Within DFT (PBE), Ag1 F4 Mn1 in P-1, no. 2 is found to have a formation energy per atom of -1.95 eV/atom.
Mn2 O13 V4 in P-1, no. 2 was studied in r²SCAN+U, where its formation energy per atom equals -2.22 eV/atom.